Simulation summary

Ru2NiSn (P4/mmm) / HISS / volume: 13.9 Å³ per atom
Mo$_{3}$Ru$_{3}$AgAl (#25), +3% shear deformation between [010] and [001] / HSE06 / density of states within about 0.2 eV of the Fermi level: 0.654 states/eV per atom / energy relative to the unstrained cell: 1.558 meV/atom / shear stress: 1.107 GPa
Ca$_{2}$ScAgS$_{4}$ (#10), under uniaxial strain of +1.2% in the [100] direction / PBEsol / hole mass (harmonic mean over directions): 0.529 m_e / energy relative to the unstrained cell: 0.780 meV/atom / uniaxial stress, positive in tension: 1.099 GPa
Ag$_{6}$Pd$_{2}$Sn$_{3}$Sb (#25) / r2SCAN (remark: doubtful: it includes the strain energy of another functional's geometry) / energy of formation: 0.19 eV per atom
C$_{12}$H$_{10}$Cl$_{2}$HgN$_{2}$O$_{4}$ (#2) / rVV10 (remark: doubtful) / hole mass (harmonic mean over directions): 2.327 m_e
LaRu2FeO6 (R3), +2.4% biaxial strain in the (0001) plane / r2SCAN / volume: 11.8 Å³ per atom
vacancy-ordered double perovskite cesium chloroplatinate (Fm-3m), +1.6% uniaxial strain parallel to [110] / LDA / mean electronic relative permittivity: 3.272 / long-wavelength refractive index (mean over directions): 1.809 [experiment: unstrained Cs2PtCl6 (cubic I1_1, Fm-3m): refractive index = 1.757 (at 589 nm)]
GdOH (#166), +3% (0001) biaxial strain, out-of-plane dimension fixed / PBEsol+SOC / net moment: 2.32 μB per atom
GeIn$_{4}$STe$_{6}$ (#164), (0001)-plane biaxial strain: -2% / WC / density of states within about 0.4 eV of the Fermi level: 0.335 states/eV per atom
B$_{5}$N$_{3}$As$_{2}$ (#8), (001)-plane biaxial strain: +2% / HSE06 / calculated band gap: 0.94 eV
YOBr (P4/nmm) / r2SCAN+rVV10 / volume: 20.1 Å³ per atom
Fe2CoPt2Ni3 (Pmmm) / EAM (force field) / bulk modulus: 188 GPa